[SevenNet-l3i5+D3(BJ) (machine-learned potential)] schiavinatoite (BNbO4), neutral boron vacancy (V_B), 36-atom cell, μi = μi(pure element): formation energy = 10.06 eV
[LDA] platinum(IV) sulfide [Pa-3], (1 1 1) surface plane, 10.1 Å thick film: ionization potential (IP) = 6.12 eV